Calculated properties

Compound	Space group	System	Method	Computed E_gap [eV]	measured
rhombohedral HfLiNS	R3̄m	-	DFT (r2SCAN)	2.03	-
rhombohedral CsH₃Mg	R3̄m	-	hybrid DFT (HSE06)	3.68	-
cubic BiCs₂F₆K	Fm3̄m	-	DFT (PBE)	4.95	-
monoclinic Cs₂NiO₄	C2/c	-	r²SCAN+U	0.64	-
monoclinic BeF₄Sn	P2₁/m	-	HSE06+D3	5.69	-
Ni3SnSbS2	R-3m	-	DFT (r2SCAN)	0.00	-
tetragonal calcium silicon nitride	I4̄2d	-	GW (G0W0@r²SCAN)	6.15	CaSiN2 (orthorhombic, Pbca): optical gap 4.16 eV (approximate value, diffuse reflection spectrum)
orthorhombic F₄MnPd	Pnc2	-	r²SCAN+U	1.69	-
α-hafnium	-	-	DFT (PBE)	0.00	band gap 0 eV (hcp, a metal, no gap)
hexagonal BaBiRb	P6₃/mmc	-	hybrid DFT (HSE06)	0.50	-
rhombohedral Bi₃Ca₃La	R3c	-	hybrid DFT (HSE06)	0.42	-
KNaCoO3	P21	-	r²SCAN+U	1.77	-
cubic CuF₆K₂Li	Fm3̄m	-	hybrid DFT (HSE06)	3.96	-
orthorhombic In₅Li₅Pd₆	Pmmm	spin-paired calculation	r²SCAN+rVV10	0.00	-
Pt5InAs	P4/mmm	-	DFT (r2SCAN)	0.00	-
monoclinic AlF₇KLa	P2₁/c	spin-paired calculation	r²SCANh	8.88	-
RbAcSnO4	I4mm	-	r²SCANh	4.41	-
orthorhombic lutetium tellurate	Aea2	-	hybrid DFT (HSE06)	2.63	-
cubic MgS₂	Pa3̄	-	an optimally tuned hybrid	4.29	-
rhombohedral strontium hexafluoroplumbate	R3̄	-	hybrid DFT (HSE06)	5.82	-
hexagonal CrGeNb	P6̄2m	spin-paired calculation	DFT (r2SCAN)	0.00	-
K2LiMnP2	P-4m2	-	DFT (PBE)	0.00	-
hexagonal AgGeS₇Y₃	P6₃	-	hybrid DFT (HSE06)	2.92	-
ZnAl2O4 spinel	Fd-3m	-	GW (G0W0@r²SCAN)	7.21	-